Simulation summary

ordered BaTe0.5S0.5 [R-3m], at T = 600 K by r2SCAN+rVV10 => phonon frequency at which cumulative κ_lat reaches 50% of the total 43 1/cm, phonon frequency at which cumulative κ_lat reaches 90% of the total 85 1/cm